formula & symmetry & theory & result \\
\hline
intermetallic LaPdAl6 & P4/mmm & r2SCAN & Bader volume averaged over La sites 23.6 Å³; Bader volume averaged over Pd sites 33.9 Å³; Bader volume averaged over Al sites 15.9 Å³ \\
C16H8F2N2O2 & P21/c & r2SCAN+rVV10 & Bader volume averaged over C sites 9.3 Å³; Bader volume averaged over H sites 5.2 Å³; Bader volume averaged over O sites 17.3 Å³; Bader volume averaged over N sites 13.9 Å³; Bader volume averaged over F sites 16.1 Å³ \\
calcium scandate (CaSc2O4) & Fd-3m & r2SCAN & Bader volume averaged over Ca sites 13.4 Å³; Bader volume averaged over Sc sites 8.5 Å³; Bader volume averaged over O sites 15.7 Å³ \\
C14H10Cl4FeO2S7 & P-1 & r2SCAN+rVV10 & Bader volume averaged over Fe sites 11.1 Å³; Bader volume averaged over H sites 6.3 Å³; Bader volume averaged over C sites 9.2 Å³; Bader volume averaged over O sites 14.4 Å³; Bader volume averaged over S sites 23.6 Å³; Bader volume averaged over Cl sites 33.2 Å³ \\
VTiGeC & P-6m2 & r2SCAN & Bader volume averaged over Ti sites 9.2 Å³; Bader volume averaged over V sites 9.1 Å³; Bader volume averaged over Ge sites 19.8 Å³; Bader volume averaged over C sites 11.9 Å³ \\
La2Ir4SnAs3 & P-4m2 & r2SCAN & Bader volume averaged over La sites 20.4 Å³; Bader volume averaged over Ir sites 21.3 Å³; Bader volume averaged over Sn sites 17.1 Å³; Bader volume averaged over As sites 16.8 Å³ \\
intermetallic Pt3Au5 & Cmmm & r2SCAN & Bader volume averaged over Pt sites 16.8 Å³; Bader volume averaged over Au sites 16.5 Å³ \\
C14H20O2S & P1 & r2SCAN+rVV10 & Bader volume averaged over C sites 10.2 Å³; Bader volume averaged over H sites 6.5 Å³; Bader volume averaged over O sites 16.9 Å³; Bader volume averaged over S sites 17.3 Å³ \\
calcium platinum phosphide CaPt3P & P4mm & r2SCAN & Bader volume averaged over Ca sites 12.4 Å³; Bader volume averaged over Pt sites 20.5 Å³; Bader volume averaged over P sites 13.4 Å³ \\
intermetallic MnRh4In3 & P4/mmm & r2SCAN & Bader volume averaged over Mn sites 11.2 Å³; Bader volume averaged over Rh sites 17.9 Å³; Bader volume averaged over In sites 14.6 Å³ \\
Cs2H2SiP4O14 & P-1 & r2SCAN & Bader volume averaged over Cs sites 37.6 Å³; Bader volume averaged over H sites 1.2 Å³; Bader volume averaged over Si sites 2.5 Å³; Bader volume averaged over P sites 2.8 Å³; Bader volume averaged over O sites 16.6 Å³ \\
PbGe3Se4 & Pm & r2SCAN+rVV10 & Bader volume averaged over Pb sites 24.5 Å³; Bader volume averaged over Ge sites 20.2 Å³; Bader volume averaged over Se sites 28.2 Å³ \\
Rb4ZrO4 & P-1 & r2SCAN & Bader volume averaged over Rb sites 27.1 Å³; Bader volume averaged over Zr sites 13.4 Å³; Bader volume averaged over O sites 20.7 Å³ \\
C7H6Cl2OS & P212121 & r2SCAN+rVV10 & Bader volume averaged over C sites 10.7 Å³; Bader volume averaged over H sites 6.2 Å³; Bader volume averaged over O sites 17.8 Å³; Bader volume averaged over S sites 15.5 Å³; Bader volume averaged over Cl sites 30.3 Å³ \\
intermetallic Hf3ZrCo & Cmmm & r2SCAN & Bader volume averaged over Hf sites 20.0 Å³; Bader volume averaged over Zr sites 20.1 Å³; Bader volume averaged over Co sites 20.2 Å³ \\
cesium strontium lead bromide Cs3Sr2PbBr9 & P-3m1 & r2SCAN+rVV10 & Bader volume averaged over Cs sites 45.7 Å³; Bader volume averaged over Sr sites 18.4 Å³; Bader volume averaged over Pb sites 23.7 Å³; Bader volume averaged over Br sites 45.7 Å³ \\
intermetallic HfPt2Zn2 & Fddd & r2SCAN & Bader volume averaged over Hf sites 13.0 Å³; Bader volume averaged over Pt sites 21.7 Å³; Bader volume averaged over Zn sites 12.8 Å³ \\
magnesium chromium iodide Mg2CrI6 & C2/m & r2SCAN+U+rVV10 & Bader volume averaged over Mg sites 6.5 Å³; Bader volume averaged over Cr sites 13.9 Å³; Bader volume averaged over I sites 46.4 Å³ \\
Sr2Au2Sb & Immm & r2SCAN+rVV10 & Bader volume averaged over Sr sites 19.3 Å³; Bader volume averaged over Au sites 30.3 Å³; Bader volume averaged over Sb sites 36.0 Å³ \\
gold gallium tin antimonide Au7GaSn2Sb2 & I4/mmm & r2SCAN & Bader volume averaged over Au sites 22.2 Å³; Bader volume averaged over Ga sites 13.4 Å³; Bader volume averaged over Sn sites 25.1 Å³; Bader volume averaged over Sb sites 26.4 Å³ \\
intermetallic Mg4Au2Ga & R-3m & r2SCAN & Bader volume averaged over Mg sites 6.8 Å³; Bader volume averaged over Au sites 41.7 Å³; Bader volume averaged over Ga sites 25.4 Å³ \\
cesium calcium lead fluoride Cs4CaPb3F12 & Im-3m & r2SCAN & Bader volume averaged over Cs sites 36.7 Å³; Bader volume averaged over Ca sites 11.8 Å³; Bader volume averaged over Pb sites 20.7 Å³; Bader volume averaged over F sites 17.5 Å³ \\
calcium aluminum molybdenum oxide Ca2AlMoO5 & Cc & r2SCAN+U & Bader volume averaged over Ca sites 12.1 Å³; Bader volume averaged over Al sites 3.6 Å³; Bader volume averaged over Mo sites 12.0 Å³; Bader volume averaged over O sites 15.2 Å³ \\
NH4MnAs3S6 & R3 & r2SCAN & Bader volume averaged over N sites 16.9 Å³; Bader volume averaged over H sites 3.2 Å³; Bader volume averaged over Mn sites 12.0 Å³; Bader volume averaged over As sites 20.5 Å³; Bader volume averaged over S sites 28.7 Å³ \\
rhodium niobium telluride RhNb3Te6 & P6322 & r2SCAN & Bader volume averaged over Rh sites 17.5 Å³; Bader volume averaged over Nb sites 16.3 Å³; Bader volume averaged over Te sites 29.6 Å³ \\
rubidium cadmium thorium selenide Rb2CdThSe4 & P2/m & r2SCAN+rVV10 & Bader volume averaged over Rb sites 28.4 Å³; Bader volume averaged over Cd sites 19.3 Å³; Bader volume averaged over Th sites 22.1 Å³; Bader volume averaged over Se sites 37.3 Å³ \\
lanthanum gold oxide La6Au2O & P21/c & r2SCAN & Bader volume averaged over La sites 29.7 Å³; Bader volume averaged over Au sites 36.1 Å³; Bader volume averaged over O sites 13.6 Å³ \\
Hf2Ti & Pnma & r2SCAN & Bader volume averaged over Hf sites 22.1 Å³; Bader volume averaged over Ti sites 18.0 Å³ \\
intermetallic MnRuPdAl & F-43m & r2SCAN & Bader volume averaged over Mn sites 10.2 Å³; Bader volume averaged over Ru sites 20.2 Å³; Bader volume averaged over Pd sites 18.8 Å³; Bader volume averaged over Al sites 6.2 Å³ \\
cesium cerium uranium selenide Cs2CeUSe6 & Fm-3m & r2SCAN+rVV10 & Bader volume averaged over Cs sites 37.2 Å³; Bader volume averaged over Ce sites 19.6 Å³; Bader volume averaged over U sites 18.6 Å³; Bader volume averaged over Se sites 36.2 Å³ \\
CaTiWP3O12 & Cc & r2SCAN+U & Bader volume averaged over Ca sites 13.3 Å³; Bader volume averaged over Ti sites 8.1 Å³; Bader volume averaged over W sites 11.3 Å³; Bader volume averaged over P sites 2.8 Å³; Bader volume averaged over O sites 16.2 Å³ \\
Tl2PbIn2I6 & C2/m & r2SCAN+rVV10 & Bader volume averaged over Tl sites 33.3 Å³; Bader volume averaged over Pb sites 27.1 Å³; Bader volume averaged over In sites 32.1 Å³; Bader volume averaged over I sites 50.8 Å³ \\